Calculated properties

ωB97M-V//r2SCAN+rVV10 predicts that MeOH adsorbed on Si(100)-(2×1), with one F on each dimer atom (intact molecule, surface coverage 0.85 nm^-2) (remark: not checked against measurements) has an adsorption energy (negative if bound) of -0.60 eV.